Computed values

Task: estimate the DFT (r2SCAN) result for MAB phase AlMn₂B₂ (Cmmm, #65).
Answer: absorptive part of the interband relative permittivity at 0.5 eV 57, absorptive part of the interband relative permittivity at 0.75 eV 32, absorptive part of the interband relative permittivity at 1 eV 26, absorptive part of the interband relative permittivity at 1.25 eV 19, absorptive part of the interband relative permittivity at 1.5 eV 17 and absorptive part of the interband relative permittivity at 2 eV 16

Q: What does r²SCAN+rVV10 give for Mg4In3Bi2 (P-1)?
A: The absorptive part of the interband relative permittivity at 0.5 eV is 137, the absorptive part of the interband relative permittivity at 0.75 eV is 100, the absorptive part of the interband relative permittivity at 1 eV is 73, the absorptive part of the interband relative permittivity at 1.25 eV is 61, the absorptive part of the interband relative permittivity at 1.5 eV is 42 and the absorptive part of the interband relative permittivity at 2 eV is 23.

Q: What does DFT (r2SCAN) give for ZrAgAl (Cmcm)?
A: The absorptive part of the interband relative permittivity at 0.5 eV is 42, the absorptive part of the interband relative permittivity at 0.75 eV is 27, the absorptive part of the interband relative permittivity at 1 eV is 26, the absorptive part of the interband relative permittivity at 1.25 eV is 28, the absorptive part of the interband relative permittivity at 1.5 eV is 28 and the absorptive part of the interband relative permittivity at 2 eV is 26.

Task: estimate the r²SCAN+rVV10 result for BiIn (Fm-3m, #225).
Answer: absorptive part of the interband relative permittivity at 0.5 eV 31, absorptive part of the interband relative permittivity at 0.75 eV 7.0, absorptive part of the interband relative permittivity at 1 eV 3.5, absorptive part of the interband relative permittivity at 1.25 eV 44, absorptive part of the interband relative permittivity at 1.5 eV 63 and absorptive part of the interband relative permittivity at 2 eV 21

Task: estimate the DFT (r2SCAN) result for AlTh₂ (I4/mcm, #140).
Answer: absorptive part of the interband relative permittivity at 0.5 eV 119, absorptive part of the interband relative permittivity at 0.75 eV 92, absorptive part of the interband relative permittivity at 1 eV 79, absorptive part of the interband relative permittivity at 1.25 eV 61, absorptive part of the interband relative permittivity at 1.5 eV 42 and absorptive part of the interband relative permittivity at 2 eV 28

Q: What does DFT (r2SCAN) give for SrCu4Al8 (I4/mmm)?
A: The absorptive part of the interband relative permittivity at 0.5 eV is 80, the absorptive part of the interband relative permittivity at 0.75 eV is 57, the absorptive part of the interband relative permittivity at 1 eV is 47, the absorptive part of the interband relative permittivity at 1.25 eV is 41, the absorptive part of the interband relative permittivity at 1.5 eV is 42 and the absorptive part of the interband relative permittivity at 2 eV is 36.

Q: What does DFT (r2SCAN) give for Ga₉Ir₂ (Pc, #7)?
A: The absorptive part of the interband relative permittivity at 3 eV is 26 and the absorptive part of the interband relative permittivity at 5 eV is 11.

Q: What does DFT (r2SCAN) give for SrCo3B2 (P6/mmm)?
A: The absorptive part of the interband relative permittivity at 0.5 eV is 46, the absorptive part of the interband relative permittivity at 0.75 eV is 33, the absorptive part of the interband relative permittivity at 1 eV is 18, the absorptive part of the interband relative permittivity at 1.25 eV is 23, the absorptive part of the interband relative permittivity at 1.5 eV is 21 and the absorptive part of the interband relative permittivity at 2 eV is 14.

Task: estimate the DFT (r2SCAN) result for Mg2Ni3Rh (P63/mmc).
Answer: absorptive part of the interband relative permittivity at 0.5 eV 79, absorptive part of the interband relative permittivity at 0.75 eV 69, absorptive part of the interband relative permittivity at 1 eV 47, absorptive part of the interband relative permittivity at 1.25 eV 35, absorptive part of the interband relative permittivity at 1.5 eV 25 and absorptive part of the interband relative permittivity at 2 eV 22

Q: What does DFT (r2SCAN) give for Au₄PtPd₃ (I4/mmm, #139)?
A: The absorptive part of the interband relative permittivity at 3 eV is 11 and the absorptive part of the interband relative permittivity at 5 eV is 5.0.

Task: estimate the DFT (r2SCAN) result for TbS₂ (P4/nmm, #129).
Answer: absorptive part of the interband relative permittivity at 3 eV 1.2 and absorptive part of the interband relative permittivity at 5 eV 9.2

Q: What does DFT (r2SCAN) give for AlZnTa (Amm2, #38)?
A: The absorptive part of the interband relative permittivity at 3 eV is 16 and the absorptive part of the interband relative permittivity at 5 eV is 11.